[HSE06-D3(BJ)//r2SCAN+rVV10 with a CCSD(T) cluster correction] amorphous SiO2 with 4.1 F per nm², etch step (*O)SiF3 + HF(g) → *OH + SiF4(g) (HF breaking the last Si-O back bond; once the site has reacted with 2 HF), at the Si that starts bonded to F at 1.56, F at 1.57, F at 1.57 and O at 1.60 Å, whose 1.60 Å bond breaks, 1.45 nm² cell (remark: r2SCAN+rVV10 missed its lab check on barriers; one patch of a glass that a learned potential made; one site of one small amorphous model; the surface is metastable, as it has a lower form): E_act (adsorbed reactants → TS) = 1.30 eV, transition state energy ETS referenced to the free reactants = 0.97 eV, backward activation energy Ea,b (adsorbed products as reference) = 1.28 eV
[DD-PBE0 on HSE06 geometries] m-HfO2, pair made of magnesium replacing hafnium and tungsten replacing hafnium (MgHf–WHf), charge +1, spin 1/2, about C1 symmetry, nucleus: O with 3 Hf at 2.04 to 2.18 Å, 2.75 Å from the atom with the most spin (remark: this charge is never the stable one): Fermi contact hyperfine coupling a_iso of ¹⁷O = -8.26 MHz, ¹⁷O anisotropic HFCC A_aniso (A∥ = A_iso + 2A_aniso) = -7.31 MHz, e²qQ/h for ¹⁷O = 1.23 MHz, integrated spin magnetization in the atom's Voronoi volume = 0.041 electrons
[DFT-r2SCAN] restructured model of amorphous Si3N4 containing NH2 and NH, one impact of a neutral 5 eV Cl atom, normal incidence, impact line 1.12 Å from a N atom 4.2 Å below the top and 0.41 Å from a Si atom 5.2 Å below the top, slab at 0 K, at peak force on the projectile (remark: not checked against measurements; one trajectory, not a mean; a learned potential made the glass): E_pot relative to the resting slab plus the isolated projectile = 2.47 eV
[rev-vdW-DF2] CH3CH(CH3)OH(ad) → CH3CH(CH2)OH(ad) + H(ad) on Mo(110) with toluene precoverage 1.1 nm⁻², simulation cell of 1.75 nm² in the surface plane (remark: this method missed its lab check on clean surfaces' barriers; the clean surface's cell may differ in width): transition-state energy relative to that on the clean surface, both referenced to the gas phase = 0.20 eV
[DFT-r2SCAN] alpha-Al2O3 in R-3c, Y on Al's site next to a vacancy of O, charge +2 (remark: such values missed their lab check): O 1s XPS binding energy shift from the pristine host (initial-state approximation, one atom 3.8 Å away from the defect center) = 1.36 eV, O 1s XPS binding energy shift from the pristine host (initial-state approximation, one atom 3.9 Å away from the defect center) = 1.19 eV, O 1s XPS binding energy shift from the pristine host (initial-state approximation, one atom 5.1 Å away from the defect center) = 1.01 eV
[r2SCAN molecular dynamics] F,H-passivated AlN(10-10) (1 F per outermost Al, 1 H per outermost N), recoil ejection of AlF from the surface, single trajectory, recoil energy 14.74 eV, whole AlF group kicked along the outward surface normal, 3 Al–N bonds to the surface, group's Al atom 1.56 Å below the topmost atom, 0.93 nm² cell, 0 K: potential energy change at 6.91 fs = 1.51 eV, potential energy change at 14.17 fs = 4.08 eV, potential energy change at 22.4 fs = 6.85 eV, potential energy change at 32.9 fs = 9.04 eV, potential energy change at 46.4 fs = 10.44 eV, potential energy change at 62.9 fs = 11.02 eV
[RPBE//r2SCAN+rVV10] monolayer-H-terminated 4H-SiC(000-1), one H per surface C atom, after adsorbing 6.1 HCl per nm², removal of one surface atom as SiCl4(g), lateral cell area of 0.98 nm² (remark: not checked against measurements; a rebuilt layer, which a real surface needn't reach; an upper bound; on the hexagonally stacked one of this polytype's two terraces): energy of removal at the most favourable site found, using surface ligands where any are needed = 1.10 eV
[DFT-r2SCAN] amorphous Ga-Zn oxide (Ga:Zn = 1:2), Ga atom (bonded to 4 O; 2.28 Å from the defect) at interstitial H (charge +1; as a hydroxyl; nearest metals Ga at 2.3 Å, Zn at 2.4 Å, Ga at 2.4 Å, Ga at 2.6 Å and Zn at 2.7 Å) (remark: such values missed their lab check; a learned potential made the glass): ⁷¹Ga quadrupolar coupling constant C_Q = 7.4 MHz, quadrupolar asymmetry = 0.31